We ran PBEsol+SOC on a Fe-for-Cu substitution in stannite copper cadmium tin sulfide (#121) (1/8 substitution) and found that its total magnetic moment per cell is 3.075 μ_B, its maximum local spin moment is 2.784 μ_B and its maximum absolute site-resolved orbital moment m_orb is 0.091 μ_B.
When Ge substituting for Ga in CrGaF4 (C2/c) (1 in 6) is calculated with HSE06, the total magnetic moment per cell is 19 μ_B.
We ran r2SCAN on a neutral Li interstitial in NaSrAs (F-43m) (24-atom cell) (remark: doubtful: the moment doesn't fit the electron count, so bands are partly filled on this k-mesh) and found that its total magnetic moment per cell is 0.794 μ_B and its maximum local spin moment is 0.050 μ_B.
When a Sb-for-Si substitution in MgCu2SiSe4 (#31) (1/4 substitution) is calculated with r2SCAN, the total magnetic moment per cell is 1 μ_B and the maximum local spin moment is 0.135 μ_B.
We ran vdW-DF-cx on a Cl-for-O substitution (next to 1 Nb) in Mg3Nb2O8 (#12) (1/16 substitution) and found that its total magnetic moment per cell is 0.998 μ_B and its maximum local spin moment is 0.351 μ_B.
We ran PBEsol on a Eu-for-La substitution in BaLa2RuO6 (#148) (1/8 substitution) and found that its total magnetic moment per cell is 14.08 μ_B and its maximum local spin moment is 6.298 μ_B.
When a Pd-for-Si substitution (site 1 of 2) in keatite (silica) (1/12 substitution) is calculated with PBEsol, the total magnetic moment per cell is 2 μ_B and the maximum local spin moment is 0.718 μ_B.
When a Co-for-Ni substitution (site 1 of 2) in cesium nickel fluoride (#160) (1/6 substitution) is calculated with r2SCAN+rVV10, the total magnetic moment per cell is 5 μ_B and the maximum local spin moment is 2.669 μ_B.